An O atom (bonded to 3 Ga; 2.99 Å from the defect) at an O vacancy holding one H (charge -1; as H on metal; the missing O was bonded to 2 In, 1 Ga and 1 Zn; nearest metals In at 1.6 Å, In at 2.0 Å, Zn at 2.2 Å, Ga at 3.3 Å and Ga at 3.4 Å) in amorphous InGaZnO4 was studied in LAK on r²SCAN geometries (remark: such values missed their lab check; a learned potential made the glass; metals trap two of the electrons, and in HSE06 such forms are almost never as stable as charge +1), where its C_Q(¹⁷O) equals 5.38 MHz.